Calculated properties

Crystal  Space group  Functional  Remark  Energy of formation [eV/atom]
ordered Hf0.25Ti0.75O2  C2/m  DFT (PBEsol)  -  -3.25
vanadium indium fluoride VInF3  Pm-3m  DFT (PBEsol)  -  -2.04
chromium titanium molybdenum nitride CrTi2MoN4  R3m  OFR2  doubtful: it includes the strain energy of another functional's geometry  -1.25
La6BiSe8  Fm-3m  PET-OMat-S (machine-learned potential)  -  -1.71